Calculated properties

| compound | space group | functional | remark | energy of mixing ΔE_mix (reference states: Zn₂SeTe and Zn₂SeS, both in space group P2) [meV atom⁻¹] |
|---|---|---|---|---|
| Zn₆Se₃TeS₂ | P2 | PBE+D3(BJ) | doubtful: it includes the strain energy of another functional's geometry | 14.28 |